Formula; Space group; System; Theory; Remark; Result
C; Fd-3m; B on C's site next to O on C's site; r²SCAN; -; "(+/0) defect level above the top of the valence band 0.79 eV; (0/−) defect level above the top of the valence band 2.85 eV; (−/2−) defect level above the top of the valence band 4.38 eV"
YBiO3; R3c; Sn on Bi's site; DD-RSH-CAM; -; "(+/−) defect level above the top of the valence band 2.80 eV; (+/−) defect level below the bottom of the conduction band 2.26 eV"
NbCuO3; P2_1/c, #14; C_O center, on the 4e position, fractional coordinates 0.05, 0.06, 0.81; r2SCAN with HSE06 band edges; -; "(2+/0) defect level above the top of the valence band 0.49 eV; (2+/0) defect level below the bottom of the conduction band 1.33 eV; (−/2−) defect level above the top of the valence band 1.42 eV; (−/2−) defect level below the bottom of the conduction band 0.40 eV"
AuGeAs; C2, #5; Te_As center; DD-RSH-CAM; -; "(+/0) defect level above the top of the valence band 0.26 eV; (+/0) defect level below the bottom of the conduction band 0.00 eV"
NaRhZrO4; Imma; interstitial O; r2SCAN with HSE06 band edges; -; "(0/−) defect level above the top of the valence band 1.41 eV; (0/−) defect level below the bottom of the conduction band 1.67 eV; (−/2−) defect level above the top of the valence band 2.00 eV; (−/2−) defect level below the bottom of the conduction band 1.08 eV"
sulvanite-type Cu3TaTe4; -; Dy on Cu's site; r2SCAN+rVV10 with HSE06 band edges; 4f levels left out; "(2+/+) defect level above the top of the valence band 0.48 eV; (2+/+) defect level below the bottom of the conduction band 1.24 eV; (+/0) defect level above the top of the valence band 1.19 eV; (+/0) defect level below the bottom of the conduction band 0.53 eV; (0/−) defect level above the top of the valence band 1.57 eV; (0/−) defect level below the bottom of the conduction band 0.15 eV"
MgAl2SiN4; I-42m; Ti on Al's site; HSE06; further charges may be stable; "(+/0) defect level above the top of the valence band 3.40 eV; (+/0) defect level below the bottom of the conduction band 1.08 eV"
Ag2InAlO4; P-3m1; N on O's site, site 2d at 1/3 2/3 0.09; DD-RSH-CAM; further charges may be stable; "(0/−) defect level above the top of the valence band 1.67 eV; (0/−) defect level below the bottom of the conduction band 1.09 eV"
Ca2Mg2GeSi; P4mm; Dy on Ca's site, site 1a at 0 0 0; r2SCAN with HSE06 band edges; 4f levels left out; "(+/0) defect level above the top of the valence band 0.48 eV; (+/0) defect level below the bottom of the conduction band 0.01 eV"
α-Al2O3; R-3c; interstitial O next to interstitial O; PBE0; O_i–O_i(-4) may not be converged; (2−/4−) defect level above the top of the valence band 5.00 eV
CsSeCN (cesium selenocyanate); Pnma, #62; V_C center; DD-RSH-CAM; -; "(−/2−) defect level above the top of the valence band 5.01 eV; (−/2−) defect level below the bottom of the conduction band 1.57 eV"
Ge3TeSe2; P3m1; Ge vacancy, site 1b at 1/3 2/3 0.32; HSE06; -; "(0/−) defect level above the top of the valence band 0.00 eV; (0/−) defect level below the bottom of the conduction band 0.69 eV; (−/2−) defect level above the top of the valence band 0.00 eV; (−/2−) defect level below the bottom of the conduction band 0.69 eV"